Computed values

CFO adsorbed on the Co(0001) surface was studied in r²SCAN+rVV10//rev-vdW-DF2 (remark: the same calculation in rev-vdW-DF2 missed its lab check), where its formation energy (against H2O(g), CH4(g), HF(g) and H2(g)) equals 2.00 eV.

Within DD-PBE0, self-trapped holes (a peroxide at charge +2) in amorphous In-Ga-Zn oxide (In:Ga:Zn = 3:1:1) (on atoms within a few Å of an O site at the top of the valence band, originally bonded to Ga at 1.83 Å, Zn at 2.03 Å, In at 2.10 Å, Fermi level at the conduction band minimum, against the perfect film) (remark: a learned potential made the glass; not checked against measurements, and a related check on crystals missed; a single hole may be bound too weakly; one site in one model) is found to have a formation energy (charge +1) of 1.96 eV.

CH<sub>2</sub>OH surface species on an MoSi<sub>2</sub>(112) slab (tetragonal, Si-terminated) was studied in optB88-vdW//rev-vdW-DF2 (remark: the same calculation in rev-vdW-DF2 missed its lab check), where its formation energy (against CH4(g), H2O(g) and H2(g)) equals 0.59 eV.

an O vacancy near the interface of SiO2 on 4H-SiC(1-100) (5.5 Å into the amorphous SiO2 from interface 2, at a site bonded to 2 Si, Fermi level at the VBM of 4H-SiC, against O2 molecules) was studied in DFT (r2SCAN) (remark: one site in one model; not checked against measurements), where its formation energy (charge +2) equals 5.40 eV, its formation energy (charge +1) equals 5.99 eV and its formation energy (charge 0) equals 5.57 eV.

Within r²SCAN+rVV10//rev-vdW-DF2, Al(acac) adsorbed on Rh(211) (acac: acetylacetonate) (remark: the same calculation in rev-vdW-DF2 missed its lab check; the slab's lower magnetic state isn't used) is found to have a formation energy (against Al(s), CH4(g), H2O(g) and H2(g)) of 0.89 eV.

Within RPBE//rev-vdW-DF2, COH adsorbed on Cu(111) (remark: the same calculation in rev-vdW-DF2 missed its lab check) is found to have a formation energy (against CH4(g), H2O(g) and H2(g)) of 3.37 eV.

H interstitial near the amorphous HfO<sub>2</sub>/amorphous InGa<sub>3</sub>Zn<sub>2</sub>O<sub>8</sub> interface (z = 0.2 Å into a-InGa<sub>3</sub>Zn<sub>2</sub>O<sub>8</sub> (z = 0 at interface 1), nearest bonded atoms 1 O at q = +1, 1 Hf and 1 Zn at q = -1, ε<sub>F</sub> = ε<sub>VBM</sub> of a-InGa<sub>3</sub>Zn<sub>2</sub>O<sub>8</sub>, μ set by molecular H<sub>2</sub>) was studied in DFT (r2SCAN) (remark: one site in one model; not checked against measurements), where its formation energy (charge +1) equals -2.70 eV, its formation energy (charge 0) equals 2.00 eV and its formation energy (charge -1) equals 3.52 eV.

interstitial oxygen in amorphous indium zinc oxide (In:Zn = 1:3) (at a site where it rests at charge 0 as a peroxide ion, with O bonded to Zn at 2.08 Å, In at 2.27 Å, and O bonded to Zn at 2.02 Å, Zn at 2.02 Å, Zn at 2.05 Å, Fermi level at the conduction band minimum, against ½O2) was studied in DD-PBE0 (remark: a learned potential made the glass; not checked against measurements, and a related check on crystals missed; a single hole may be bound too weakly; one site in one model; includes a lasting rearrangement of the glass), where its formation energy (charge -1) equals 0.61 eV.

Within r²SCAN+rVV10//rev-vdW-DF2, CH<sub>2</sub>NH<sub>2</sub> surface species on a CoSi<sub>2</sub>(111) slab with silicon termination (remark: the same calculation in rev-vdW-DF2 missed its lab check) is found to have a formation energy (against CH4(g), NH3(g) and H2(g)) of 0.66 eV.

one F atom replacing one O atom in amorphous In-Ga-Zn oxide (In:Ga:Zn atomic ratio 1:1:4) (O site whose first shell was Zn (1.87, 1.92, 1.93 Å) and In (2.24 Å), electron chemical potential at the CBM, atomic chemical potentials set by ½F<sub>2</sub> and ½O<sub>2</sub>) was studied in hybrid DFT (HSE06) (remark: a learned potential made the glass; not checked against measurements; one site in one model), where its formation energy (charge +1) equals -0.57 eV and its formation energy (charge -1) equals 0.45 eV.

one N atom replacing one O atom in amorphous In-Ga-Zn oxide (In:Ga:Zn atomic ratio 10:1:1) (at an O site with original In–O bond lengths of 2.07, 2.10 and 2.16 Å, E<sub>F</sub> at the CBM, referenced to ½N<sub>2</sub> and ½O<sub>2</sub>) was studied in HISS (remark: a learned potential made the glass; not checked against measurements, and a related check on crystals missed; a single hole may be bound too weakly; one site in one model), where its formation energy (charge 0) equals 4.52 eV.

F on O's site in amorphous InGaZnO4 of low density (5.24 g/cm³) (mean over sites, Fermi level at the conduction band minimum, against ½F2 and ½O2) was studied in HISS (remark: a learned potential made the glass; not checked against measurements; some of its traps are shallow in r2SCAN, and may ionise in a larger cell), where its formation energy (charge -1) equals 0.13 eV.

F interstitial in amorphous Ga<sub>2</sub>O<sub>3</sub> (fluoride site at q = -1, F–Ga bond lengths 1.94 and 2.13 Å, Fermi level at the CBM, referenced to ½F<sub>2</sub>) was studied in HISS (remark: a learned potential made the glass; not checked against measurements; one site in one model), where its formation energy (charge -1) equals -4.21 eV.

As on Ga's site near the interface of Al2O3 on As-terminated In0.5Ga0.5As(001) (8.4 Å into the In0.5Ga0.5As from interface 2, the lower As-terminated (001) face of In0.5Ga0.5As against Al2O3, at a site bonded to 4 As, Fermi level at the VBM of In0.5Ga0.5As, against grey As and α-Ga) was studied in hybrid DFT (HSE06) (remark: one site in one model; a hybrid's energy for a metal is a doubtful reference; not checked against measurements), where its formation energy (charge +2) equals 1.61 eV, its formation energy (charge +1) equals 1.80 eV and its formation energy (charge 0) equals 2.25 eV.

Within HSE06 (relaxed in HSE06), F interstitial in amorphous In-Ga-Zn-O (In:Ga:Zn = 5:1:6) (fluoride site at q = -1, F–Zn bond lengths 1.98 and 2.02 Å, Fermi level at the CBM, referenced to ½F<sub>2</sub>) (remark: a learned potential made the glass; not checked against measurements; one site in one model) is found to have a formation energy (charge -1) of -3.11 eV.

TaCp(CO)2 adsorbed on Al-terminated Al3Ta(110) was studied in RPBE//rev-vdW-DF2 (remark: the same calculation in rev-vdW-DF2 missed its lab check; some starts fell apart, so it may be short-lived), where its formation energy (against Ta(s), CH4(g), H2O(g) and H2(g)) equals 9.28 eV.